Calculated properties

Calculations on an Al(Cu) center in CuLa₂O₄ in Cmce, no. 64 (sublattice concentration 1/4) with r2SCAN+SOC (remark: doubtful: it includes the strain energy of another functional's geometry) yield a ΔE_sub of -5.29 eV.

With HSE06, we obtain for a Pd(Au) center in AuPtCa₂ in P4/mmm, no. 123 (sublattice concentration 1/8) a ΔE_sub of -0.14 eV.

With r²SCAN, we obtain for a Sc(Ga) center (site 2 of 2) in 3R-GaSe (sublattice concentration 1/14) (remark: doubtful: it includes the strain energy of another functional's geometry) a ΔE_sub of -1.05 eV.

With HSE06, we obtain for a Ga(Zn) center in Ta₂ZnN₄ in I4₁/amd, no. 141 (sublattice concentration 1/4) (remark: doubtful: it includes the strain energy of another functional's geometry) a ΔE_sub of -0.42 eV.